Simulation summary

We ran harmonic transition-state theory on optB88-vdW//rev-vdW-DF2 on the surface reaction Al(acac)I2(ads) → AlI2(ads) + acac(ads) on CoAl(110) with Al/Co termination (acac: acetylacetonate) (remark: the same calculation in rev-vdW-DF2 missed its lab check on barriers; an adsorbate has partly split; the program warned about an electronic state; the barrier may be far too high, as the path may not begin at the reactant's lowest pose) and found that its base-10 logarithm of the forward reaction rate constant in s⁻¹ at 200 °C is -4.3, its base-10 logarithm of the forward reaction rate constant in s⁻¹ at 300 °C is -1.6 and its base-10 logarithm of the forward reaction rate constant in s⁻¹ at 400 °C is 0.3. When polar orthorhombic (Pca21) HfO2 with Al on 12.5% of the cation sites and compensating vacancies on 3.12% of the O sites ((111) film at 0% biaxial strain, one quasi-random Hf28Al4O62 cell) is calculated with HSE06 on r2SCAN+rVV10 geometries (remark: not checked against measurements; a more distorted form of the stress-free polar phase is lower), the calculated VBM–CBM gap (counting any defect levels) is 5.51 eV. When Rh self-diffusion along the coincidence interface of Rh(111) with Ta-terminated WC-type TaN(0001) (16:13 heterointerface supercell, azimuthal angle 13.9°, misfit strain of 1.5% and 1.5% accommodated in TaN) is calculated with DFT-PBEsol (remark: the same calculation in r2SCAN missed its lab check; an idealized interface), the rhodium vacancy formation energy is 1.40 eV and the energy of formation of a Rh self-interstitial is 4.99 eV. We ran DFT-PBEsol on TiO2:Zn (anatase, 1 Zn_Ti and 1 Zn_int in 8 formula units) (most favorable arrangement found, P1 symmetry, no external stress) (remark: not checked against measurements) and found that its lowest zone-center optical phonon frequency of the 25-atom cell without LO-TO splitting is 73 cm-1 and its highest zone-centre optical phonon frequency in the 25-atom cell without LO-TO splitting is 804 cm-1.